First-principles data

Within r2SCAN, the Va_Sr (q = 0) defect in orthorhombic AgAl2MgSr in Imm2, No. 44 (25-atom cell) is found to have a density of states within about 0.4 eV of the Fermi energy of 0.475 states/eV per atom.
Within PBEsol, monoclinic As5HfPY4Zr in Cm, No. 8 is found to have a density of states within about 0.4 eV of the Fermi energy of 0.294 states/eV per atom and an enthalpy of mixing ΔH_mix from the Cm end members Y4Hf2As5P and Y4Zr2As5P of -0.217 meV/atom.